Calculated properties

With DD-PBE0 on HSE06 geometries, we obtain for a pair made of a substitutional Zr impurity at the Hf site and a substitutional Ta impurity at the Hf site in polar orthorhombic hafnium oxide (space group Pca2₁) (charge -1, spin 1, about C1 symmetry, nucleus: Zr with 7 O at 2.06 to 2.32 Å, part of the defect, 3.34 Å from the atom with the most spin) (remark: not checked against measurements; the electron may be partly the host's own) a ⁹¹Zr nuclear quadrupole coupling constant (NQCC) of 17.6 MHz. Calculations on a substitutional Pd impurity at the Zr site in baddeleyite (zirconia) (charge +1, spin 1/2, about C1 symmetry, nucleus: Zr with 7 O at 2.05 to 2.36 Å, 2.36 Å from the atom with the most spin) with DD-PBE0 on HSE06 geometries (remark: not checked against measurements; a lower, rearranged state exists) yield a ⁹¹Zr nuclear quadrupole coupling constant (NQCC) of -42.7 MHz. With DD-PBE0 on HSE06 geometries, we obtain for Ga on Hf's site next to Si on Hf's site in HfZrO4 (space group Pc) (polar orthorhombic phase, Hf and Zr in alternate (001) planes, charge 0, spin 1/2, about C1 symmetry, nucleus: Zr with 7 O at 2.01 to 2.39 Å, 2.39 Å from the atom with the most spin) (remark: a lower, rearranged state exists) a ⁹¹Zr nuclear quadrupole coupling constant (NQCC) of -56.4 MHz and a net spin within the atom's Voronoi cell of -0.004 electrons. Calculations on a pair made of the O vacancy and a substitutional La impurity at the Zr site in zirconium silicate (space group I4₁/amd) (charge 0, spin 1/2, about Cs symmetry, nucleus: Zr with 7 O at 2.06 to 2.26 Å, 3.17 Å from the atom with the most spin) with PBEsol on HSE06 geometries (remark: this charge is never the stable one) yield a ⁹¹Zr nuclear quadrupole coupling constant (NQCC) of -44.2 MHz and a net spin within the atom's Voronoi cell of 0.059 electrons.